Crystal & Space group & Functional & Bulk modulus [GPa] \\
\hline
AlRu₄Mo₃ & Cmmm, #65 & GGA-PBEsol & 281 \\
CuAgFrPo₂ & I4̄m2, #119 & HSE & 21 \\
InY₂Mg & Fm3̄m, #225 & LDA & 62 \\
Ni₆CuNb & Cmmm, #65 & HSE & 205 \\
Au₂CoSc₃ & P4/mmm, #123 & r²SCAN & 111 \\
CdMg₆O₇ & Immm, #71 & GGA-PBEsol & 157 \\
PdScSi & P6₃/mmc, #194 & PET-MAD-S 1.6 (machine-learned potential) & 121 \\
PbHfGe₂O₈ & P2/m, #10 & GGA-PBEsol & 198 \\
A15 PtCr₃ & - & PET-OMAD-S (machine-learned potential) & 261 \\
MoNb₂Hf & Immm, #71 & PET-MAD-S 1.6 (machine-learned potential) & 138 \\
Ga₂Co₂LaB & P4/mmm, #123 & HSE & 116 \\
PbMnSc & P6₃/mmc, #194 & MACE-MPA-0 (machine-learned potential) & 78 \\